{"compound": "Sr4Cu4Si7Ge", "space_group": "Cm", "method": "r2SCAN meta-GGA", "remark": "doubtful: this method may have relaxed the cell to another structure than the given one", "energy of mixing from SrCuSi2 and SrCuGe2 in the Cmcm structure [meV/atom]": -1.286}
{"compound": "monoclinic Cu4Sr4Si3Ge5", "space_group": "Cm", "method": "HSE06 hybrid DFT", "remark": "doubtful: it includes the strain energy of another functional's geometry", "energy of mixing from SrCuSi2 and SrCuGe2 in the Cmcm structure [meV/atom]": 1.822}